Computed values

When the complex formed by aluminum replacing titanium and a missing oxygen atom in anatase TiO$_{2}$ [#141] (charge +1, atom: Ti with 5 O at 1.84 to 1.94 Å, 2.1 Å from the defect) is calculated with HSE06 ΔSCF on r2SCAN geometries (remark: such values missed their lab check, which had only other elements; HSE06 may give another structure), the core-level Ti 2p binding-energy shift (relative to the perfect crystal) is -0.32 eV.
When manganese replacing silicon in 4H-SiC (in its lowest form at each charge) is calculated with HSE06 (remark: not checked against measurements), the transition level above valence band (+1/0) is 1.05 eV, the pressure coefficient of the transition level's height above the valence band (+1/0) is 12 meV/GPa and the pressure coefficient of the transition level's depth below the conduction band (+1/0) is -9 meV/GPa.
When polar o-Hf$_{0.5}$Zr$_{0.5}$O$_{2}$ with 6.25% of the cations replaced by Al and 1.56% of the O sites left vacant as compensation ((001) film at +2% biaxial strain, one quasi-random Hf15Zr15Al2O63 cell) is calculated with r2SCAN+rVV10, the effective coordination number of O is 3.2 and the mean bond length of O is 2.118 Å.
When the band of the antisymmetric Si-O stretch of OH bonded to Si (mixed with the motion of the slab's own bonds; one mode per cell) on amorphous SiO$_{2}$ with 2.1 OSiMe3/nm² and 2.1 OH/nm² (1.5 nm² cell) is calculated with PBEsol (remark: not checked against measurements; one small patch, and a learned potential made the glass; rough, from few k-points), the infrared intensity (per cell, summed over both in-plane directions) is 14 km/mol.